DFT results

* TiSi (space group Cmcm, orthorhombic): DFT (PBEsol) (remark: doubtful: it relaxed to a cell whose proportions differ from the given one's by over 8%) electronic DOS in a window of about ±0.4 eV centered on the Fermi energy 0.459 states/eV per atom, maximum zone-centre vibrational frequency of the computational cell 464.8 1/cm
* Pt4Ir (space group I4/m, tetragonal): DFT (LDA) electronic DOS in a window of about ±0.4 eV centered on the Fermi energy 1.421 states/eV per atom